Task: estimate the r2SCAN+rVV10 result for amorphous Si–La–O–N (23.7 at.% Si, 15.2 at.% La, 42.8 at.% O and 18.3 at.% N) (remark: a learned potential made the glass).
Answer: mass density ρm 4.368 g cm⁻³, E-modulus 88.945 GPa, mean number of nearest neighbours around a cation 5.141, mean bond length 2.136 Å and formation energy per atom -2.720 eV per atom

Q: What does DFT-HSE06 give for Al vacancy in amorphous AlN (remark: this method failed its lab check in oxides; a learned potential made the glass)?
A: The std. dev. of the -1/-2 charge transition level (above VBM, over sites) is 0.80 eV, the std. dev. of the -2/-3 charge transition level (above VBM, over sites) is 0.36 eV and the std. dev. of the -1/-3 charge transition level (above VBM, over sites) is 0.49 eV.